First-principles data

1,3-CHD* on Rh(111) precovered with 3.0 CH2CHCH2 nm⁻², 1.01 nm² cell, chd: 1,3-cyclohexadiene by rev-vdW-DF2 (remark: the layer rearranges into a higher form than its reference, and a lower one may exist) => shortest bond from adsorbate C to surface Rh 2.10 Å, longest C-C bond length within the adsorbate 1.53 Å